DFT results

- tetragonal PbTiO3 (P4mm, tetragonal), Au-on-Ti substitution: DD-RSH-CAM minimum Au–O interatomic distance in charge state -3 1.97 Å, Au displacement from the ideal lattice site, charge state -3 1.05 Å